Calculated properties

interstitial Sn in amorphous Ta40W35Si25, largest interstitial voids as initial sites, relaxed, arithmetic mean over sites by RPBE on r2SCAN geometries (remark: not checked against measurements; a learned potential made the glass; an estimate, as the glass settled further at some sites) => dissolution energy relative to bulk Sn 1.93 eV
a single Ta adatom on W(110), with half a layer of O in threefold hollows (2×1), including any reaction with the surface by PBEsol (remark: the same calculation in r2SCAN+rVV10 missed its lab check; it reacts with the surface, and a lower structure may well be missing) => energy released on adsorbing a free atom from vacuum (positive if exothermic) 7.65 eV
pristine MgO(100), surface Mg atom (bonded to 5 O, and to O of the adsorbate; level with the adsorbate-free surface's top heavy atom; one of 2 alike) beside intact adsorbed CoCp(CO)2, adsorbed at a surface density of 0.71 × 10¹⁴ per cm² by r2SCAN on r2SCAN+rVV10 geometries => ground-state Bader charge of Mg 1.68 e, atoms-in-molecules (AIM) charge on Mg with the core vacancy present and its charge counted 2.28 e
alpha-Al2O3 (space group R-3c), Hf on Al's site next to Y on Al's site, charge 0, spin 1/2, about C3 symmetry, nucleus: Y with 6 O at 2.09 to 2.28 Å, part of the defect, 2.82 Å from the atom with the most spin by HSE06 (remark: hardly checked against measurements for such a metal; the orbital term is left out, and may be large; the isotropic part lacks core polarization) => ⁸⁹Y Fermi contact coupling a_iso -14.0 MHz, A_dip(⁸⁹Y) (A∥ = A_iso + 2A_dip) -1.11 MHz
gaseous Ge(MeCp)2, name: bis(methylcyclopentadienyl)germanium by binary-encounter-Bethe (BEB) theory on G0W0 levels//ωB97X-D3(BJ) (remark: this method missed its lab check) => maximum total electron-impact ionization cross section 35.1 Å²
HfSiO4 (space group I41/amd), interstitial Ti by r2SCAN with HSE06 band edges (remark: a lower state may be missing; less sure for a partly filled d or f shell; an unsure finite-size correction; the host's gap may be too narrow) => (4+/3+) transition level above the valence band 2.24 eV, (4+/3+) transition level below the conduction band 5.00 eV, (3+/2+) triple donor level above the valence band 3.37 eV, (3+/2+) triple donor level below the conduction band 3.87 eV
Si3≡Si• dangling bond near the HfO2/Si(001) interface, 0.7 Å into the Si from interface 2, the lower (001) face of Si against HfO2, total charge 0, reaction: Si-H + NH3 → Si-NH2 + H2 by HSE06 (remark: one path at one site in one model; an end point may not be fully relaxed; more than one step, with one saddle converged; not checked against measurements) => relative energy of the transition structure (zero: neutral passivated defect alone + gaseous NH3) 0.80 eV
ZrO2 in the polar orthorhombic (Pca2₁) phase with anion-site C (3.12%) and compensating vacancies on 3.12% of the O sites, relaxed lattice, Zr32C2O60 simulation cell by PBEsol (remark: not checked against measurements) => lattice parameter a 5.229 Å, b-axis lattice parameter 5.076 Å, c-axis lattice constant 5.093 Å
amorphous InGaZnO4, O atom (bonded to 2 In and 2 Zn; 2.74 Å from the defect) at an O vacancy holding one H (charge -1; as H on metal; the missing O was bonded to 3 In and 1 Zn; nearest metals In at 1.7 Å, Zn at 1.7 Å, In at 2.1 Å, In at 2.5 Å and Ga at 3.6 Å) by r2SCAN (remark: such values missed their lab check; a learned potential made the glass; it may ionize in a larger cell; metals trap two of the electrons, and in HSE06 such forms are almost never as stable as charge +1) => ¹⁷O quadrupole coupling C_Q (eQV_zz/h) 3.46 MHz, η (EFG) 0.84
tetragonal TiAl (space group P4/mmm), suspended (110)-oriented film, 1.27 nm in thickness,, 9-layer film with Al termination top and bottom, indexed on the four-atom cell, 300 K, I ∥ [001] by r2SCAN (remark: not checked against measurements; a lower magnetic state may have been missed) => width-normalized ballistic conductance at ΔEF = -0.2 eV 9.40 G₀/nm, width-normalized ballistic conductance at ΔEF = -0.1 eV 9.37 G₀/nm, width-normalized ballistic conductance at ΔEF = +0.1 eV 8.62 G₀/nm, width-normalized ballistic conductance at ΔEF = +0.2 eV 9.86 G₀/nm
IrO2 (space group P42/mnm), Fe migration by the vacancy mechanism, on Ir's site, paired with a vacancy of Ir by r2SCAN => Bader charge on Fe at the saddle point 1.64 e, local magnetic moment on Fe in the transition state 1.36 μB, relaxation volume at the saddle point -1.7 Å³, shortest Fe–O separation in the transition-state geometry 1.81 Å
amorphous Ga2O3, Ga atom (bonded to 4 O; 3.95 Å from the defect) at interstitial H (charge -1; as H on metal; nearest metals Ga at 1.7 Å, Ga at 1.8 Å, Ga at 2.6 Å, Ga at 2.9 Å and Ga at 3.2 Å) by r2SCAN (remark: not checked against measurements; a learned potential made the glass; usually not the lowest form at this charge; without the cell's charged background, about 0.2 eV higher per unit of positive charge; with the core hole its sign may differ) => Ga 1s binding energy shift in the initial-state approximation, relative to the Ga mean in the pristine film 0.09 eV, initial-state Ga 1s core-level binding energy shift relative to the same atom in the defect-free structure -0.43 eV
clean AlN(10-10), ordered monolayer of the sulfonic acid C4H10O3S (R-SO3H → RSO3* + H*, R = butyl, H* on a surface anion), 2.59 molecules/nm², 2 per cell by rev-vdW-DF2 (remark: this kind of calculation missed its lab check) => monolayer thickness (top atom of the uncoated surface to top atom of the molecules, excluding H) 5.1 Å
unmodified tantalum (110), ordered monolayer of the carboxylic acid C12H24O2 (R-COOH → RCOO* + ½ H2, R = undecyl), 4.35 molecules/nm², 1 per cell by rev-vdW-DF2 (remark: not checked against measurements; a carboxylate has bent over, and binds through its carbon too) => ΔE_rxn per molecule (vs uncoated surface + gas, negative if favourable) -4.15 eV, energy change per unit area on reaction of the gas with the uncoated surface (negative if energy is released) -18.0 eV/nm²
second reaction intermediate for hydrolysing the Si–N bond of SiF3–NHCH3 (a cluster representing SiCN) under acid conditions with H3O⁺ in water, 3 further explicit waters, etchant at 1 mol/L, associative path; at this point: adduct by ωB97M-V/SMD//B3LYP-D4 => WBI(Si–N_leaving) 0.46, partial charge on the central Si from IAO population analysis 2.02 e, leaving-nitrogen IAO charge -0.63 e, Wiberg bond index (WBI) for the new Si-O bond 0.69
ZnF2(110) surface with one added formula unit of ZnF2, reaction ZnBr* + F* + HBr(g) → ZnBr2* + HF(g) at the added Zn atom (originally bonded to 5 F), 1.65 nm² supercell by ωB97M-V//r2SCAN+rVV10 (remark: not checked against measurements) => energy change on ligand uptake -0.46 eV
cubic BAs, Sn interstitial migration, path: the lowest for long-range travel, charge 0 by r2SCAN (remark: not checked against measurements) => migration barrier 2.78 eV, activation volume for migration (positive when the barrier increases with pressure) -6.4 Å³, rate of change of the diffusion barrier with equibiaxial tensile strain in the (001) plane, lowest value over orientations 52 meV/%, highest slope of migration energy vs. tensile biaxial strain in the (001) plane among hop orientations 156 meV/%, min. dE_m/dε over orientations (uniaxial stress ∥ [110], tensile ε > 0) 20 meV/%, largest (most positive) strain coefficient of the migration energy among orientations, under uniaxial tension along [110] 102 meV/%
gaseous Sb(SMe)3⁺, doublet, cation of: tris(methanethiolato)antimony by ωB97X-D3(BJ) => ZPE 3.223 eV
rutile SnO2 (space group P42/mnm), Sb_Sn–Ga_Sn center, charge +1, spin 1/2, about Cs symmetry, nucleus: Sb with 6 O at 1.97 to 2.01 Å, part of the defect, 4.88 Å from the atom with the most spin by r2SCAN on HSE06 geometries (remark: the isotropic part lacks core polarization; in a test radical the isotropic part was over 25% off the all-electron value) => ¹²¹Sb isotropic hyperfine parameter a -3.39 MHz, anisotropic HFCC A_dip(¹²¹Sb) (with A∥ = A_iso + 2A_dip) 0.15 MHz
an SnS-type monolayer of Pb2STe (Pb and S above, Pb and Te below), relaxed from a polar start by r2SCAN (remark: not checked against measurements) => Ev vs. top-surface vacuum level -4.303 eV, CBM energy referenced to the top-surface vacuum level -2.932 eV
Al(111) (clean surface), O atom (bonded to C and Al, and to Al of the surface) of intact adsorbed AlMe2(OiPr), adsorbed at a surface density of 0.91 × 10¹⁴ per cm² by r2SCAN ΔSCF on r2SCAN+rVV10 geometries (remark: not checked against measurements) => core-level O 1s binding-energy shift (relative to O bonded to C and Al in gaseous AlMe2(OiPr), after adding the adsorbate-free surface's work function) -0.53 eV, initial-state part of the O 1s shift (relative to O bonded to C and Al in gaseous AlMe2(OiPr), after adding the adsorbate-free surface's work function) 1.81 eV, final-state (screening) part of the O 1s shift (relative to O bonded to C and Al in gaseous AlMe2(OiPr), after adding the adsorbate-free surface's work function) -2.34 eV
amorphous InGaZnO_x (In/Ga/Zn molar ratio 3/2/1), In atom (bonded to 6 O; 3.49 Å from the defect) at an O vacancy holding one H (charge -1; as H on metal; the missing O was bonded to 2 In and 1 Ga; nearest metals In at 1.9 Å, In at 2.1 Å, Ga at 2.4 Å, Ga at 3.3 Å and Ga at 3.4 Å) by HSE06 on r2SCAN geometries (remark: such values missed their lab check, which had only other elements; a learned potential made the glass; it may ionize in a larger cell; metals trap two of the electrons, and in HSE06 such forms are almost never as stable as charge +1) => ¹¹⁵In quadrupole coupling C_Q (eQV_zz/h) -313 MHz
dried amorphous SiO2, with strained, exposed Si and 1.4 free OH per nm², reaction O-H* + Si2Cl6 → O-Si(SiCl3)Cl2* + HCl (first ligand exchange; SiCl3 = trichlorosilyl), cell area 1.45 nm² by transition-state theory on HSE06-D3(BJ)//r2SCAN+rVV10 (remark: r2SCAN+rVV10 missed its lab check on barriers; one patch of a glass that a learned potential made) => log_10 r for barrier crossing from the gas phase (r in s⁻¹ per unoccupied site, p = 1 Torr, T = 100 °C) -1.7, log_10 r for barrier crossing from the gas phase (r in s⁻¹ per unoccupied site, p = 1 Torr, T = 200 °C) -1.6, log_10 r for barrier crossing from the gas phase (r in s⁻¹ per unoccupied site, p = 1 Torr, T = 300 °C) -1.5, log_10 r for barrier crossing from the gas phase (r in s⁻¹ per unoccupied site, p = 1 Torr, T = 400 °C) -1.4
the reaction Al(CH3CH(CH2)CH3)3* + CuCl* → Al(CH3CH(CH2)CH3)3Cl* + Cu* on Al/Cu-terminated η2-CuAl(001) (axes b < c < a) by r2SCAN+rVV10//rev-vdW-DF2 (remark: the same calculation in rev-vdW-DF2 missed its lab check; a pose with a barely broken bond is lower; only an estimate, as no saddle converged) => Ea relative to separately adsorbed reactants 1.67 eV
reaction Rh(PF3)* → Rh* + PF3* on Si-terminated MnP-type RhSi(011) (axes b < a < c) precovered with 15.2 Si per nm², supercell area of 1.58 nm² by RPBE//rev-vdW-DF2 (remark: this method puts whole depositions too far uphill) => reaction energy at infinite separation of the adsorbed species 1.37 eV
cubic Al2Sc (space group Fd-3m), suspended (110)-oriented film, 0.36 nm in thickness,, 3 atomic layers, symmetric Al termination by RPBE on rescaled r2SCAN geometries => max. site magnetic moment 0.19 μB, minimum atomic magnetic moment m_min (negative when opposite to the largest moment) -0.05 μB, sum of local magnetic moments per 8-atom cell 0.35 μB
V_O near the a-La2O3/a-SiO2 interface, 5.9 Å into the amorphous SiO2 from interface 1, total charge +1, reaction: Si-H-Si → Si-Si + H on a nearby anion by HISS + transition-state theory with a kT/h prefactor (remark: one path at one site in one model; the products have a lower arrangement; not checked against measurements) => log10 kr (s⁻¹, ZPE-corrected, T = 125 °C) -2.2, log10 kr (s⁻¹, ZPE-corrected, T = 400 °C) 4.2
4H-SiC (space group P63mc), vanadium (V, which isn't a vacancy) on Si's site next to interstitial C, 4H polytype, charge +3, on the Si site with 4 C at 1.88 to 1.89 Å, atom: V with 5 C at 1.85 to 2.10 Å and 3 Si at 2.45 to 2.55 Å, part of the defect by HSE06 ΔSCF on r2SCAN geometries (remark: such values missed their lab check, which had only other elements) => V 2p core-level binding-energy shift relative to vanadium (V) on the Si site at charge +1 -0.09 eV
the first transition state in the aqueous cleavage of the Si-O bond of Si(CH3)2(OH)-OSiH3 (a cluster model of a low-k organosilicate) by H2F3⁻, 3 further explicit waters, etchant at 1 mol/L, associative path; at this point: Si-F forms by ωB97M-V/SMD//B3LYP-D4 => WBI(Si–O_leaving) 0.59, partial charge on the central Si from IAO population analysis 1.68 e, leaving-oxygen IAO charge -1.01 e, Si-F WBO (bond being formed) 0.19
stibnite Sb2S3, B_i, at the chemical-potential limit giving the lowest formation energy, Δμ(B) = -0.45 eV (elemental reference) by r2SCAN+rVV10 with HSE06 band edges (remark: a lower state may be missing; not checked against measurements) => formation energy E_f of the defect with charge +3 for a Fermi level at the top of the valence band -1.84 eV, formation energy E_f of the defect with charge +2 for a Fermi level at the top of the valence band -0.70 eV, formation energy E_f of the defect with charge +1 for a Fermi level at the top of the valence band -0.14 eV, formation energy E_f of the defect with charge -1 for a Fermi level at the top of the valence band 2.77 eV, defect formation energy E^f for a mid-gap Fermi level 0.77 eV
Si0.5Ge0.5(100)-(2×1), with one H on each dimer atom, then modified (added O: 13.1 per nm²), recoil ejection of H from the surface, kick along the outward normal to the H atom, which has 1 H-O bond to the surface and is outermost, 1.22 nm² cell at 0 K by r2SCAN molecular dynamics (remark: not checked against measurements; from the kinematics of one elastic head-on hit from behind, so not a sputtering threshold) => lowest helium ion kinetic energy that can impart the threshold recoil 10.3 eV, lowest neon ion kinetic energy that can impart the threshold recoil 36.7 eV, lowest argon ion kinetic energy that can impart the threshold recoil 69.2 eV, lowest krypton ion kinetic energy that can impart the threshold recoil 141 eV, lowest xenon ion kinetic energy that can impart the threshold recoil 220 eV, minimum incident electron energy to transfer the threshold recoil energy 3.05 keV
B out-diffusion at the Co/Si-terminated CoSi2(110) surface, θ_B = 1.2 nm⁻², IS: lowest subsurface minimum at depth ≤ 2.15 Å, FS: lowest on-surface minimum by RPBE on rescaled rev-vdW-DF2 geometries (remark: not checked against measurements; a host atom moved far off its site) => energy barrier for the entire pathway, neglecting zero-point vibrational energy 0.32 eV